{"compound": "aqueous F⁻ attack on the Si-H bond of Si(SiH3)(OH)2-H, a cluster model of silicon, in the presence of NH4⁺", "system": "3 further explicit waters, etchant at 1 mol/L, its parts already together, associative path", "method": "r²SCAN-D4/SMD//B3LYP-D4", "remark": "this method missed its lab check", "free energy of the pre-reaction complex with respect to the isolated reactants at 25 °C [kJ mol⁻¹]": 4.5, "ΔG_TS1 relative to the sum of the isolated reactants (Si–F bond making, T = 25 °C) [kJ mol⁻¹]": 31.5, "free energy ΔG of the reaction intermediate referenced to infinitely separated reactants (adduct, 25 °C) [kJ mol⁻¹]": 22.2, "ΔG_TS2 (Si-H breaking + H transfer, T = 25 °C, relative to the free reactants) [kJ mol⁻¹]": 41.5, "Gibbs free energy of the product complex relative to the separated reactants at 25 °C [kJ mol⁻¹]": -75.2}
{"compound": "an extra Y atom in amorphous SiBCN with 8% H", "system": "charge +3, Fermi level at mid-gap, mean over cells' lowest sites", "method": "DD-PBE0 on r²SCAN geometries", "remark": "not checked against measurements; the glass is a bond-switching model; the guest binds to a flaw of the glass in some cells; the glass settled further in some cells", "dissolution energy with respect to a free Y atom [eV]": -5.81}
{"compound": "zinc-blende CdTe", "space_group": "F-43m", "system": "P on Te's site next to interstitial H, charge 0, C3v symmetry, local vibrational mode: the 3rd highest of 4, 2-fold degenerate", "method": "r²SCAN", "remark": "the structure may be metastable in r2SCAN", "harmonic frequency shift on replacing the defect's hydrogen with deuterium [cm^-1]": -14.6, "harmonic H/D frequency ratio with the defect's H replaced by D": 1.054}
{"compound": "amorphous 10:1:1 indium-gallium-zinc oxide", "system": "O atom (of a hydroxyl; neighbours In at 2.14 Å (which has 5 O), In at 2.20 Å (6 O); H at 0.977 Å; 0.98 Å from the defect) at interstitial H (charge +1; as a hydroxyl; nearest metals In at 2.6 Å, Ga at 2.7 Å, In at 2.7 Å, In at 3.3 Å and In at 3.4 Å)", "method": "LAK on r²SCAN geometries", "remark": "such values missed their lab check; a learned potential made the glass; includes a lasting rearrangement of the glass", "¹⁷O quadrupole coupling C_Q (eQV_zz/h) [MHz]": 6.97, "η (EFG)": 0.71}
{"compound": "amorphous Ta2O5 surface at a coverage of 4.7 OH per nm²", "system": "Zr atom (in C6H18N3Zr; bonded to 3 N, and to 2 O of the surface) of the adsorbed product of the step O-H* + Zr(NMe2)4 → O-Zr(NMe2)3* + HNMe2, coverage 0.79 per nm²", "method": "r²SCAN on r²SCAN+rVV10 geometries", "remark": "one small patch, and a learned potential made the glass; the surface is metastable, as it has a lower form; the product may have lower forms", "initial-state Bader charge of Zr (no core hole) [e]": 2.41, "Bader charge of Zr with the core hole (hole charge included) [e]": 2.35, "change in adsorbate Bader electron population from the ground state to the core-hole state (overestimates electron transfer)": 0.28}
{"compound": "hydroxylated α-cristobalite SiO2(101) (single silanols, 4.9 OH/nm²)", "system": "band of the bend of OH bonded to Hf and Si (one mode per cell) at the reacting site after the step O-HfBr3* + H2S → O-HfBr2(SH)* + HBr (earlier: HfBr4 binds at O-H and loses Br as HBr), 1.6 nm² cell", "method": "HSE06-D3(BJ)", "remark": "such values missed their lab check in r2SCAN+rVV10; the product may have lower forms", "harmonic normal-mode frequency [cm^-1]": 1088}
{"compound": "4H-SiC", "system": "point defect Ru(i), net spin 0 μB at charge +2 and 1 μB at charge +1", "method": "DD-r²SCAN", "remark": "such values missed their lab check", "vertical luminescence energy for conduction-band electron capture, initial defect charge +2 [eV]": 0.99, "vertical optical transition energy for electron ionization at q = +1 [eV]": 1.75, "vertical emission energy for radiative hole capture at charge state +1 [eV]": 1.75, "vertical photoionization energy for hole emission from charge state +2 [eV]": 2.51}
{"compound": "the reaction Ti(C6H6)2(NH3)* → Ti(C6H6)2* + NH3* on N/Ti-terminated TiN(100)", "method": "harmonic transition-state theory on r²SCAN+rVV10//rev-vdW-DF2", "remark": "the same calculation in rev-vdW-DF2 missed its lab check on barriers", "log10 of the forward rate coefficient in s⁻¹ at 200 °C": 11.2, "log10 of the forward rate coefficient in s⁻¹ at 300 °C": 11.4, "log10 of the forward rate coefficient in s⁻¹ at 400 °C": 11.6, "log10 of the reverse rate constant in s⁻¹ at 300 °C, per site at unit coverages": 2.5}